Crystal  Symmetry  Method  Average distance from the In site to its 6 nearest neighbors [Å]
Sc₂GaIn₃N₆  No. 8  DFT-PBEsol  2.293
In₂BiSbTe₄  No. 12  DFT-PBEsol  3.189